[SevenNet-0 (machine-learned potential)] monoclinic GaBSb₂ (C2/m): enthalpy of formation = 0.35 eV per atom